{"formula": "AlCuSi2P4(211) surface", "sg": "#82", "xc": "r2SCAN+rVV10", "surface formation energy [J m-2]": 1.29}
{"formula": "CdInAsTe", "sg": "Pmc21", "xc": "r2SCAN+rVV10", "bulk modulus [GPa]": 50}